When tetragonal lithium copper zirconium sulfide (LiCuZr4S8) (I-4m2, tetragonal) is calculated with GFN1-xTB (tight binding), the density of states within about 0.4 eV of the Fermi level is 0.826 states/eV per atom. We ran DFT (PBE) on a C-on-B substitution in AlB2-type yttrium diboride (on 1 of 16 sublattice sites) and found that its density of states within about 0.4 eV of the Fermi level is 0.311 states/eV per atom. When a Ti-on-Sc substitution in MgZn2-type ScRu2 (doped with 25% titanium) is calculated with WC (remark: doubtful: the average over energy may be far from the value at the Fermi level itself, and can even change the other way), the density of states within about 0.4 eV of the Fermi level is 1.084 states/eV per atom. We ran SCAN on CoNi4Al3Si2 (Amm2) and found that its density of states within about 0.4 eV of the Fermi level is 0.334 states/eV per atom, its spin polarisation near the Fermi level is -9.81 % and its largest spin moment on one atom is 0.850 μB. We ran PBE+D3(BJ) on Cl substituting for S in 2H-TaS2 (P63/mmc) (25% Cl) (remark: doubtful) and found that its density of states within about 0.4 eV of the Fermi level is 0.358 states/eV per atom. We ran PBE+D3(BJ) on a neutral vacancy on the Ag sublattice in rhombohedral silver scandium bromide (AgScBr4) (R-3m, rhombohedral) (24-site supercell) and found that its density of states within about 0.4 eV of the Fermi level is 0.818 states/eV per atom. We ran WC on neutral Hf on the Nb site (site 2 of 2) in hexagonal hafnium zirconium niobium nitride (Hf3ZrNb4N8) (P-6m2, hexagonal) (32-site supercell) and found that its density of states within about 0.4 eV of the Fermi level is 0.357 states/eV per atom. When B substituting for Si (next to 1 C) in Si7C (P-43m) (1 in 28) is calculated with DFT (PBE) (remark: doubtful), the density of states within about 0.4 eV of the Fermi level is 0.152 states/eV per atom. When V substituting for Nb in HfNbS4 (P2/m) (1 in 4) is calculated with DFT (LDA), the density of states within about 0.4 eV of the Fermi level is 0.397 states/eV per atom, the spin polarisation near the Fermi level is 11.51 %, the net spin moment of the cell is 0.967 μB and the largest spin moment on one atom is 0.804 μB. We ran DFT (r2SCAN) on a N-on-O substitution in rhombohedral In2CO (R3m, rhombohedral) (on 1 of 7 sublattice sites) and found that its density of states within about 0.4 eV of the Fermi level is 0.161 states/eV per atom. We ran DFT (r2SCAN) on a neutral vacancy on the N sublattice in cubic Zr4CN3 (Pm-3m, cubic) (32-site supercell) and found that its density of states within about 0.4 eV of the Fermi level is 0.289 states/eV per atom. We ran revPBE on tetragonal Ta-Ag-Al compound Ta2AgAl5 (P4/mmm, tetragonal) and found that its density of states within about 0.4 eV of the Fermi level is 0.523 states/eV per atom. We ran DFT (r2SCAN) on SnPtSSe3 (P3m1) and found that its density of states within about 0.4 eV of the Fermi level is 0.133 states/eV per atom. We ran PBE+D3(BJ) on monoclinic molybdenum rhenium sulfide (MoReS4) (C2/m, monoclinic) and found that its density of states within about 0.4 eV of the Fermi level is 0.413 states/eV per atom. We ran DFT (PBE) on an O-on-N substitution in titanium nitride (on 1 of 16 sublattice sites) and found that its density of states within about 0.4 eV of the Fermi level is 0.423 states/eV per atom. We ran SCAN on WIrO4 (I41md) and found that its density of states within about 0.4 eV of the Fermi level is 0.432 states/eV per atom. When Si substituting for Ge in ScTaGe2Te2 (P4mm) (1 in 8) is calculated with DFT (PBEsol), the density of states within about 0.4 eV of the Fermi level is 0.320 states/eV per atom. We ran DFT (PBE) on tetragonal Ru-Rh-Al compound RuRhAl2 (P4/mmm, tetragonal) (remark: doubtful) and found that its density of states within about 0.4 eV of the Fermi level is 0.398 states/eV per atom. When tetragonal tin cadmium zinc oxide (Sn2CdZnO4) (P4/mmm, tetragonal) is calculated with DFT (LDA), the density of states within about 0.4 eV of the Fermi level is 0.184 states/eV per atom. When cubic Ni-Ir compound NiIr3 (Pm-3m, cubic) is calculated with DFT (PBEsol), the density of states within about 0.4 eV of the Fermi level is 1.407 states/eV per atom, the spin polarisation near the Fermi level is -3.09 %, the shear modulus (Hill average) is 170.1 GPa, the Young's modulus (Hill average) is 437.1 GPa, the highest zone-centre vibration of the computed cell is 209.4 cm⁻¹ and the largest spin moment on one atom is 0.617 μB. We ran PW91 on a neutral vacancy on the Te sublattice in trigonal NbWSe3Te (P3m1, trigonal) (24-site supercell) (remark: doubtful) and found that its density of states within about 0.4 eV of the Fermi level is 0.489 states/eV per atom. When an O-on-N substitution (site 2 of 3) in rhombohedral Ti3NbCN3 (R3m, rhombohedral) (doped with 8.33% oxygen) is calculated with DFT (PBE), the density of states within about 0.4 eV of the Fermi level is 0.406 states/eV per atom. We ran DFT (PBE) on In2GaN2As (C2) and found that its density of states within about 0.4 eV of the Fermi level is 0.159 states/eV per atom. When In2Al2PSb3 (R3m) is calculated with DFT (r2SCAN), the density of states within about 0.4 eV of the Fermi level is 0.045 states/eV per atom.